1. BaHfP2 (R-3m): HSE electronic DOS in a window of about ±0.2 eV centered on the Fermi energy 0.086 states/eV per atom, isotropic shear modulus μ (Hill approximation) 49.69 GPa, aggregate Young's modulus Y (VRH) 122.7 GPa, elastic modulus C11 132.6 GPa, elastic modulus C12 36.35 GPa, elastic modulus C13 50.80 GPa
2. RuCu5 (P4/mmm): GGA-PBEsol electronic DOS in a window of about ±0.2 eV centered on the Fermi energy 0.619 states/eV per atom, isotropic shear modulus μ (Hill approximation) 64.48 GPa, aggregate Young's modulus Y (VRH) 173.9 GPa, elastic modulus C11 273.7 GPa, elastic modulus C12 155.0 GPa, elastic modulus C13 162.4 GPa
3. CuPdTi2 (Pm): vdW-DF-cx electronic DOS in a window of about ±0.2 eV centered on the Fermi energy 1.041 states/eV per atom, avg. Fermi velocity v_F 2.547 10⁵ m/s
4. LaCu2Ga2 (P4/nmm), on the lattice of LaIr2Ga2: GGA-PBEsol electronic DOS in a window of about ±0.2 eV centered on the Fermi energy 0.679 states/eV per atom
5. NbMoWSSe5 (Cm), +1.2% biaxial strain in the (001) plane: GFN1-xTB (tight binding) (remark: doubtful: the average over energy may be far from the value at the Fermi level itself, and can even change the other way) electronic DOS in a window of about ±0.2 eV centered on the Fermi energy 0.655 states/eV per atom
6. ScRhSnAl4 (P4/mmm), +1% biaxial strain in the (100) plane: HISS electronic DOS in a window of about ±0.2 eV centered on the Fermi energy 0.239 states/eV per atom, strain energy 2.447 meV/atom, avg. in-plane stress (+ = tension) 2.260 GPa
7. Cr2GaC MAX phase: r²SCAN electronic DOS in a window of about ±0.2 eV centered on the Fermi energy 0.729 states/eV per atom, isotropic shear modulus μ (Hill approximation) 135.6 GPa, aggregate Young's modulus Y (VRH) 333.3 GPa, elastic modulus C11 367.2 GPa, elastic modulus C12 95.24 GPa, elastic modulus C13 137.7 GPa
8. La3Fe2Ge4 (C2/m), +2.4% shear strain between [100] and [010]: GGA-PBEsol electronic DOS in a window of about ±0.2 eV centered on the Fermi energy 0.857 states/eV per atom, DOS spin polarization near E_F -12.14 %, maximum site-projected spin moment 0.376 Bohr magnetons, strain energy 2.487 meV/atom, τ 1.605 GPa